{"compound": "IrPd3Ge2Si2", "space_group": "Pm", "system": "Sn-on-Ge substitution (SnGe) (site 1 of 2), 1-in-8 replacement", "method": "GGA-PBEsol", "mean density of states in a window of roughly ±0.4 eV centred on EF [states/eV per atom]": 0.256}
{"compound": "Sc2RuPd", "space_group": "P4/mmm", "method": "TM", "remark": "doubtful", "mean density of states in a window of roughly ±0.4 eV centred on EF [states/eV per atom]": 0.335}
{"compound": "Ba2CaIn2Sb4", "space_group": "C2/m", "system": "neutral Sb vacancy (7-fold site), 36-atom cell", "method": "GGA-PBEsol", "mean density of states in a window of roughly ±0.4 eV centred on EF [states/eV per atom]": 0.262}
{"compound": "kotulskite (PdTe)", "space_group": "P63/mmc", "method": "r2SCAN meta-GGA", "mean density of states in a window of roughly ±0.4 eV centred on EF [states/eV per atom]": 0.508}
{"compound": "ordered Hf0.25Zr0.75N", "space_group": "P-6m2", "system": "Nb-on-Hf substitution (NbHf), 1-in-4 replacement", "method": "BEEF-vdW", "mean density of states in a window of roughly ±0.4 eV centred on EF [states/eV per atom]": 0.298}
{"compound": "HfTiP", "space_group": "P31m", "system": "neutral Ti monovacancy (VTi), 27 atoms per supercell", "method": "optB88-vdW", "mean density of states in a window of roughly ±0.4 eV centred on EF [states/eV per atom]": 0.594}
{"compound": "La6BiSe5", "space_group": "C2/m", "method": "HSE12s", "mean density of states in a window of roughly ±0.4 eV centred on EF [states/eV per atom]": 0.440}
{"compound": "TiCu2(010) slab", "space_group": "Cmcm", "system": "4.5 Å thin film", "method": "r2SCAN meta-GGA", "mean density of states in a window of roughly ±0.4 eV centred on EF [states/eV per atom]": 0.697}
{"compound": "MgScPtCu", "space_group": "F-43m", "system": "Ga-on-Pt substitution (GaPt), 1-in-8 replacement", "method": "HSE06 hybrid DFT", "mean density of states in a window of roughly ±0.4 eV centred on EF [states/eV per atom]": 0.417}
{"compound": "MnGaAl", "space_group": "Amm2", "system": "Mo substituting for Mn, 1 in 12", "method": "GGA-PBEsol", "mean density of states in a window of roughly ±0.4 eV centred on EF [states/eV per atom]": 0.541, "degree of spin polarisation around EF [%]": 0.40, "total spin magnetic moment of the cell [μ_B]": 12.22, "maximum local spin moment [μ_B]": 1.751}
{"compound": "SrMo6PS7", "space_group": "P1", "system": "middle pair", "method": "HSEsol", "remark": "doubtful: the cells may differ in a second way, such as a distortion that only some of them made, so their differences needn't come from the stated change", "mean density of states in a window of roughly ±0.4 eV centred on EF [states/eV per atom]": 0.298}
{"compound": "Pt2B", "space_group": "P63/mmc", "system": "Zr-on-Pt substitution (ZrPt), 1-in-16 replacement", "method": "r2SCAN meta-GGA", "mean density of states in a window of roughly ±0.4 eV centred on EF [states/eV per atom]": 0.380}
{"compound": "Ru5Pt3", "space_group": "Cmm2", "system": "neutral Pt-on-Ru antisite (next to 5 Pt and 7 Ru), 32-atom cell", "method": "r2SCAN meta-GGA", "mean density of states in a window of roughly ±0.4 eV centred on EF [states/eV per atom]": 1.173}
{"compound": "BaCu4P2", "space_group": "C2/m", "system": "Se-on-P substitution (SeP), 1-in-10 replacement", "method": "GGA-PBEsol", "mean density of states in a window of roughly ±0.4 eV centred on EF [states/eV per atom]": 0.345}
{"compound": "mu-Ta6Co7", "system": "Ni-on-Co substitution (NiCo) (6-fold site), 1-in-28 replacement", "method": "r2SCAN+rVV10", "mean density of states in a window of roughly ±0.4 eV centred on EF [states/eV per atom]": 1.068}
{"compound": "Hf2RuAl3", "space_group": "R-3m", "system": "neutral Al on the Hf site (AlHf), 24 atoms per supercell", "method": "MN15-L", "mean density of states in a window of roughly ±0.4 eV centred on EF [states/eV per atom]": 0.670}
{"compound": "Co3PtNi2Cu2Al8", "space_group": "I4mm", "method": "r2SCAN meta-GGA", "mean density of states in a window of roughly ±0.4 eV centred on EF [states/eV per atom]": 0.288, "degree of spin polarisation around EF [%]": 12.73, "maximum local spin moment [μ_B]": 1.131, "formation energy referenced to the P4mm phases of Co2NiCuAl4 and Pt2NiCuAl4 [meV atom⁻¹]": -22.98}
{"compound": "HfTa2Rh3Zn6", "space_group": "Cmm2", "method": "HSE12", "mean density of states in a window of roughly ±0.4 eV centred on EF [states/eV per atom]": 0.292, "formation energy referenced to the P4mm phases of TaRhZn2 and HfRhZn2 [meV atom⁻¹]": 12.27}
{"compound": "MgCo4Ga3", "space_group": "R-3m", "system": "Si substituting for Ga (8-fold site), 1 in 12", "method": "DFT-LDA", "mean density of states in a window of roughly ±0.4 eV centred on EF [states/eV per atom]": 0.520}
{"compound": "Ca5Al4", "space_group": "C2/m", "system": "neutral Al monovacancy (VAl) (next to 1 Al), 36 atoms per supercell", "method": "GGA-PBEsol", "mean density of states in a window of roughly ±0.4 eV centred on EF [states/eV per atom]": 0.745}
{"compound": "MgMoIr2", "space_group": "P4/mmm", "system": "Ru-on-Ir substitution (RuIr), 1-in-16 replacement", "method": "HSE06 hybrid DFT", "mean density of states in a window of roughly ±0.4 eV centred on EF [states/eV per atom]": 0.447}
{"compound": "Ag3Zn3In", "space_group": "P63/m", "system": "neutral Ag vacancy, 28-atom cell", "method": "r2SCAN meta-GGA", "mean density of states in a window of roughly ±0.4 eV centred on EF [states/eV per atom]": 0.256}
{"compound": "SrCuTiH6", "space_group": "F-43m", "system": "neutral Ti on the Sr site (TiSr), 36 atoms per supercell", "method": "DFT-LDA", "mean density of states in a window of roughly ±0.4 eV centred on EF [states/eV per atom]": 0.358, "degree of spin polarisation around EF [%]": 29.97, "total spin magnetic moment of the cell [μ_B]": 6.043, "maximum local spin moment [μ_B]": 1.573}
{"compound": "ordered Hf0.8Zr0.2S1.8Te0.2", "space_group": "P3m1", "method": "r2SCAN+rVV10+SOC", "mean density of states in a window of roughly ±0.4 eV centred on EF [states/eV per atom]": 0.186}